Calculations on the reaction Al(C2H5)* → Al* + C2H5* on Al/Sc-terminated Al3Sc(111) precovered with 13.8 Al per nm² (1.16 nm² cell) with harmonic transition-state theory on rev-vdW-DF2 (remark: this method missed its lab check on clean surfaces' barriers; the saddle has no imaginary mode on a rigid slab) yield a log10 of the forward rate constant in s⁻¹ (200 °C) of 4.4, a log10 of the forward rate constant in s⁻¹ (300 °C) of 5.8, a log10 of the forward rate constant in s⁻¹ (400 °C) of 6.7 and a log10 of the backward rate constant in s⁻¹ (300 °C, per site at unit coverages) of 8.7.
With harmonic transition-state theory on rev-vdW-DF2, we obtain for cyclo[CH2CH2CH2CH2CH2CH]* → cyclo[CH2CH2CH2CH2CHCH]* + H* on Ir(111) (remark: this method missed its lab check on barriers) a log10 of the forward rate constant in s⁻¹ (200 °C) of 7.8, a log10 of the forward rate constant in s⁻¹ (300 °C) of 8.8, a log10 of the forward rate constant in s⁻¹ (400 °C) of 9.6 and a log10 of the backward rate constant in s⁻¹ (300 °C, per site at unit coverages) of 6.6.
Calculations on the surface reaction H2(ads) + Cl(ads) → HCl(ads) + H(ads) on Rh(111) bearing 7.0 preadsorbed Cl per nm² (1.01 nm² cell) with harmonic transition-state theory on r2SCAN+rVV10//rev-vdW-DF2 (remark: the same calculation in rev-vdW-DF2 missed its lab check on clean surfaces' barriers; the slab's lower magnetic state isn't used) yield a log10 of the forward rate constant in s⁻¹ (200 °C, per site at unit coverages) of 3.0, a log10 of the forward rate constant in s⁻¹ (300 °C, per site at unit coverages) of 4.3, a log10 of the forward rate constant in s⁻¹ (400 °C, per site at unit coverages) of 5.2 and a log10 of the backward rate constant in s⁻¹ (300 °C, per site at unit coverages) of 4.3.
With harmonic transition-state theory on r2SCAN+rVV10//rev-vdW-DF2, we obtain for the reaction CH3CH2C(O)CHCCHCHCH* → CH3CHC(O)CHCCHCHCH* + H* on Ru(0001) (remark: the same calculation in rev-vdW-DF2 missed its lab check on barriers) a log10 of the forward rate constant in s⁻¹ (200 °C) of 11.9, a log10 of the forward rate constant in s⁻¹ (300 °C) of 12.0, a log10 of the forward rate constant in s⁻¹ (400 °C) of 12.1 and a log10 of the backward rate constant in s⁻¹ (300 °C, per site at unit coverages) of 5.9.
With harmonic transition-state theory on r2SCAN+rVV10//rev-vdW-DF2, we obtain for the reaction Ta(NH2)I2* → Ta(NH)I2* + H* on N-terminated ε-TaN(10-11) (remark: the same calculation in rev-vdW-DF2 missed its lab check on barriers) a log10 of the forward rate constant in s⁻¹ (200 °C) of 7.1, a log10 of the forward rate constant in s⁻¹ (300 °C) of 8.1, a log10 of the forward rate constant in s⁻¹ (400 °C) of 8.8 and a log10 of the backward rate constant in s⁻¹ (300 °C, per site at unit coverages) of -6.6.
With harmonic transition-state theory on optB88-vdW//rev-vdW-DF2, we obtain for MoON* → MoO* + N* on the Mo/N-terminated β-Mo2N(001) surface (remark: the same calculation in rev-vdW-DF2 missed its lab check on barriers) a log10 of the forward rate constant in s⁻¹ (200 °C) of 1.4, a log10 of the forward rate constant in s⁻¹ (300 °C) of 3.5, a log10 of the forward rate constant in s⁻¹ (400 °C) of 4.9 and a log10 of the backward rate constant in s⁻¹ (300 °C, per site at unit coverages) of 5.7.
Calculations on splitting of C2H5* into CH3* + CH2* on the mixed nitrogen/titanium-terminated TiN(100) surface with harmonic transition-state theory on RPBE//rev-vdW-DF2 yield a log10 of the forward rate constant in s⁻¹ (200 °C) of -15.4, a log10 of the forward rate constant in s⁻¹ (300 °C) of -10.5, a log10 of the forward rate constant in s⁻¹ (400 °C) of -7.1 and a log10 of the backward rate constant in s⁻¹ (300 °C, per site at unit coverages) of 0.7.
Calculations on the decomposition CH2C* → CHC* + H* over Si-terminated IrSi(011), indexed with b < a < c with harmonic transition-state theory on r2SCAN+rVV10//rev-vdW-DF2 (remark: the same calculation in rev-vdW-DF2 missed its lab check on barriers) yield a log10 of the forward rate constant in s⁻¹ (200 °C) of 1.6, a log10 of the forward rate constant in s⁻¹ (300 °C) of 3.6, a log10 of the forward rate constant in s⁻¹ (400 °C) of 5.1 and a log10 of the backward rate constant in s⁻¹ (300 °C, per site at unit coverages) of 2.7.
Calculations on the reaction Al(CH3CH(CH2)CH3)I2* → AlI2* + CH3CH(CH2)CH3* on Al-terminated θ-CuAl2(001) with harmonic transition-state theory on RPBE//rev-vdW-DF2 yield a log10 of the forward rate constant in s⁻¹ (200 °C) of 1.9, a log10 of the forward rate constant in s⁻¹ (300 °C) of 3.7, a log10 of the forward rate constant in s⁻¹ (400 °C) of 5.0, a log10 of the backward rate constant in s⁻¹ (300 °C, per site at unit coverages) of 4.2 and a log10 of the reaction probability per collision from the gas (300 °C) of -6.6.
Calculations on the reaction Si(CH3)3(N(C(CH3)(NCH(CH3)2))(CH(CH3)2))* → iPr-amd* + Si(CH3)3* on Cu(111) (iPr-amd: N,N'-diisopropylacetamidinate) with harmonic transition-state theory on optB88-vdW//rev-vdW-DF2 (remark: the same calculation in rev-vdW-DF2 missed its lab check on barriers; the surface itself rearranges) yield a log10 of the forward rate constant in s⁻¹ (200 °C) of -6.0, a log10 of the forward rate constant in s⁻¹ (300 °C) of -3.1, a log10 of the forward rate constant in s⁻¹ (400 °C) of -1.0, a log10 of the backward rate constant in s⁻¹ (300 °C, per site at unit coverages) of -3.9 and a log10 of the reaction probability per collision from the gas (300 °C) of -11.5.
Calculations on the decomposition of chemisorbed or physisorbed CH3N(CH2)CH2CHN(CH3)CH3 to surface-bound CH3N(CH2)CH2CHN(CH2)CH3 and H on Co/Si-terminated CoSi(100) with harmonic transition-state theory on optB88-vdW//rev-vdW-DF2 (remark: the same calculation in rev-vdW-DF2 missed its lab check on barriers) yield a log10 of the forward rate constant in s⁻¹ (200 °C) of 6.0, a log10 of the forward rate constant in s⁻¹ (300 °C) of 7.3, a log10 of the forward rate constant in s⁻¹ (400 °C) of 8.3 and a log10 of the backward rate constant in s⁻¹ (300 °C, per site at unit coverages) of 10.5.
Calculations on the reaction cyclo[C(CHC)CCHCHCH]* → cyclo[CCCHCHCH]* + CHC* on Al-terminated RuAl(100) with harmonic transition-state theory on rev-vdW-DF2 (remark: this method missed its lab check on barriers) yield a log10 of the forward rate constant in s⁻¹ (200 °C) of -0.2, a log10 of the forward rate constant in s⁻¹ (300 °C) of 2.2, a log10 of the forward rate constant in s⁻¹ (400 °C) of 3.9 and a log10 of the backward rate constant in s⁻¹ (300 °C, per site at unit coverages) of 2.6.